Simulation summary

Task: estimate the DFT (r2SCAN) result for the B-H pair (interstitial B and interstitial H) in Ru in P63/mmc (96-site supercell, 5.15 Å apart, sharing no host neighbours, B beside 6 Ru, H beside 6 Ru) (remark: not checked against measurements).
Answer: E_b (positive if bound) -0.005 eV